Calculated properties

| Crystal | Symmetry | Case | Method | Remark | Substitution energy [eV] |
|---|---|---|---|---|---|
| SnS2 | R-3m | Mg substituting for Sn (site 1 of 2), 1 in 12 | DFT (LDA) | doubtful: it relaxed to a cell whose proportions differ from the given one's by over 8% | 0.6 |